First-principles data

amorphous GaZnO_x (Ga/Zn = 1/1), Zn atom (with a share of the trapped electrons; neighbours O at 2.05, 2.14 and 2.26 Å; nearest metal Zn at 2.42 Å; 4.21 Å from the defect) at an O vacancy holding one H (charge -1; as H on metal; the missing O was bonded to 1 Ga and 2 Zn; nearest metals Ga at 1.7 Å, Zn at 2.0 Å, Zn at 2.3 Å, Zn at 2.8 Å and Ga at 3.6 Å)
functional: r²SCAN
remark: such values missed their lab check; a learned potential made the glass; it may ionize in a larger cell; metals trap two of the electrons
electric quadrupole interaction constant C_Q(⁶⁷Zn): 26.2 MHz
EFG tensor asymmetry: 0.70

Al(CH3)3/CoAl(110) adsorption system (Al/Co-terminated, 3.3 CH2CHCH2/nm² preadsorbed), 0.91 nm² of surface per periodic cell
functional: optB88-vdW//rev-vdW-DF2
remark: the same calculation in rev-vdW-DF2 missed its lab check on clean surfaces
chemisorption or physisorption energy (negative if bound): -0.90 eV

amorphous InGaZnO4 of low density (5.53 g/cm³), In atom (bonded to 5 O; to 6 O without the defect; 2.74 Å from the defect) at an O vacancy with one H 2.5 Å away (charge -1; as H on metal; the missing O was bonded to 4 In; the metals nearest to the vacant site are In at 1.9 Å, In at 2.0 Å, In at 2.5 Å, In at 2.7 Å and Ga at 3.6 Å)
functional: r²SCAN
remark: such values missed their lab check, which had only other elements; a learned potential made the glass; metals trap two of the electrons, and in HSE06 such forms are almost never as stable as charge +1; includes a lasting rearrangement of the glass
quadrupole coupling constant C_Q of ¹¹⁵In: 223 MHz
EFG tensor asymmetry: 0.58

Al1 Os1 [Pm-3m, no. 221], freestanding 4.03 nm thick membrane with (110) surface orientation, made, decomposed using atomic-sphere projections, conduction along [001] at 300 K, film of 19 atomic planes
functional: r²SCAN
relative contribution of atomic layer 1 from the top (aluminum and osmium) to the ballistic conductance: 6.5 %
relative contribution of atomic layer 2 from the top (aluminum and osmium) to the ballistic conductance: 5.6 %
relative contribution of atomic layer 3 from the top (aluminum and osmium) to the ballistic conductance: 4.6 %
relative contribution of atomic layer 4 from the top (aluminum and osmium) to the ballistic conductance: 5.0 %
relative contribution of atomic layer 5 from the top (aluminum and osmium) to the ballistic conductance: 5.2 %
relative contribution of atomic layer 6 from the top (aluminum and osmium) to the ballistic conductance: 5.2 %

gaseous FeI(CO)3, name: tricarbonyliodoiron
functional: CCSD(T)//ωB97X-D3(BJ)
remark: not checked against measurements; a ground state's spin is unsure; spin-contaminated
adiabatic EA: 2.81 eV

Ta [Im-3m, no. 229], random distribution of Ge on the Ta sublattice, 12.0 defects per 100 lattice sites
functional: GGA-PBEsol
d_min(Ge–Ge): 2.74 Å
d_min(Ge–Ta): 2.64 Å
d_min(Ta–Ta): 2.69 Å

substitutional Mn on the Sc sublattice at the Al3Sc(111)/bilayer graphene coincidence interface, solute density one per 0.87 nm², 3:16 coincidence cell, 30° rotation, graphene strained by 1.8% and 1.8%
functional: rev-vdW-DF2
remark: not checked against measurements; an idealized interface, with no sites tried inside the graphene
E_seg at the most stable segregation site, relative to a substitutional site in bulk Al3Sc (negative if bound): -0.57 eV

alpha-Al2O3, Ga_{Al}–Cl_{O} complex, charge 0, spin 1/2, about C1 symmetry, nucleus: O with 3 Al at 1.83 to 1.93 Å and 1 Ga at 1.98 Å, 1.98 Å from the atom with the most spin
functional: DD-PBE0 on HSE06 geometries
remark: this charge is never the stable one
a_iso(¹⁷O): -134 MHz
A_dip(¹⁷O) (A∥ = A_iso + 2A_dip): -16.7 MHz
local spin population from Voronoi analysis: 0.103 electrons

H/Si(110) (1 ML, on-top sites), ordered monolayer of the alkene C10H20 (Si-H* + R-CH=CH2 → Si-CH2CH2R*, R = octyl)
functional: r²SCAN+rVV10 on rev-vdW-DF2 geometries
remark: not checked against measurements; a small difference, which magnifies errors
reaction energy per additional molecule as coverage goes from 3.19 to 4.79 nm⁻² (negative if favourable): -2.0 eV

Hf1 O2 [Pca2_1, no. 29], N_{O} defect, on O bonded to 3 Hf at 2.10 Å on average, magnetization 0 μB per cell at charge +1 and 1 μB per cell at charge 0
functional: r²SCAN
remark: a lower electronic state was found; the carrier changes its orbital on the way; one vibration describes it poorly; such barriers missed their lab check, and real ones can be far lower
classical thermal barrier for hole capture from the 1D configuration-coordinate model, starting charge state 0: 0.29 eV

gaseous B(CF3)3, name: tris(trifluoromethyl)borane
functional: binary-encounter-Bethe (BEB) theory on Hartree-Fock orbitals with an ωB97M-V threshold
remark: this method missed its lab check; its ionization threshold is unsure
peak electron-impact TICS: 13.4 Å²

Ga vacancy near the HfO2/GaN(0001) interface, 6.1 Å into GaN from interface 1, Ga-face GaN (0001) / HfO2, 4-fold N coordination
functional: TASK
remark: one site in one model; the same calculation in HSE06 missed its lab check
effective correlation energy U (negative for negative-U behavior), charge state -1: 0.39 eV